cubic Li in No. 229 by optB88-vdW => elastic stiffness c44 13.08 GPa, Poisson's ratio (Voigt–Reuss–Hill average) 0.352; vs observed: C44 = 8.78 GPa (bcc, single crystal, 298 K), Poisson's ratio = 0.362 (bcc, 298 K, annealed)
2H-SiC in No. 186 by r2SCAN => min. optical phonon freq. at Γ (imag. as negative) 270.8 cm^-1